c-BN, substitutional vanadium on the B site, charge +1, spin 1/2, about D2d symmetry, nucleus: V with 4 N at 1.79 Å, part of the defect and with the most spin / r²SCAN on HSE06 geometries (remark: transition-metal guests' couplings missed their lab check; the orbital term is left out, and may be large) / A_dip(⁵¹V) (A_∥ = A_iso + 2A_dip) -91.4 MHz